Simulation summary

[PBE0-D3(BJ) on r²SCAN+rVV10 geometries] hydrogenated amorphous silicon carbonitride (SiCN:H) with 39% H (modelled as Si36N22C28H54), reaction Si-C + H2O → Si-OH + H-C of one molecule with one Si-C bond, lowest found in a search over such bonds (remark: barely checked against measurements; the glass is a bond-switching model; probably about 0.2 eV too low, to judge by coupled cluster on molecules): transition-state energy (relative to the free gas and the empty glass) = 0.59 eV
[detailed balance with unit sticking on RPBE//rev-vdW-DF2] adsorbed Al(C2H5)Cl2 on Al-terminated RuAl(100) (remark: the same calculation in rev-vdW-DF2 missed its lab check on binding energies): log10 of the desorption rate constant in s⁻¹ (200 °C) = 4.9, log10 of the desorption rate constant in s⁻¹ (300 °C) = 7.1, log10 of the desorption rate constant in s⁻¹ (400 °C) = 8.7
[optB88-vdW//rev-vdW-DF2] the reaction H2* → 2 H* on Mo(321) (remark: not checked against measurements): reaction energy (each species adsorbed separately) = -1.10 eV
[PBEsol] hexagonal ruthenium metal (P6_3/mmc), (40-43) facet, unreconstructed stepped surface, (10-11) terraces with closely spaced top two planes, edge termination second lowest in PBEsol energy, with 6-fold coordinated Ru as its least coordinated atom (remark: not checked against measurements): work function = 4.8 eV [lab value: Ru (hexagonal close packed, P63/mmc): work function = 4.71 eV]